First-principles data

Compound & Symmetry & Method & non-dissociative H2 adsorption energy for structures optimised and evaluated with a machine-learning interatomic potential [eV] \\
\hline
YRh2Si2(001) surface & I4/mmm & PET-MAD & -0.08 \\